First-principles data

CsLu3O4Br2 (P4/mmm) by r2SCAN+rVV10 -> crystallographic density Dx 7.44 g/cm3, decomposition energy ΔEd (compound minus competing phases) 165 meV/atom, E_coh per atom 6.05 eV/atom
Mn3Cl8 (R-3m) by r2SCAN+rVV10 -> magnetization M 1.18 μB/atom